Calculated properties

- defect complex of Sn_Ga and H near the interface of amorphous HfO2 on amorphous InGa3Zn2O8, at a depth of 2.6 Å in amorphous InGa3Zn2O8 from interface 1: r²SCAN (remark: one site in one model; binding against interstitial H probably comes from the glass's unlike sites, not an attraction; includes a wider rearrangement of the stack; not checked against measurements) binding energy of H relative to interstitial H at 4.9 Å into the amorphous InGa3Zn2O8, positive for bound, EF at the a-InGa3Zn2O8 midgap 0.28 eV